MnSnSb2 in No. 122 by r2SCAN+rVV10 => bulk elastic modulus 45 GPa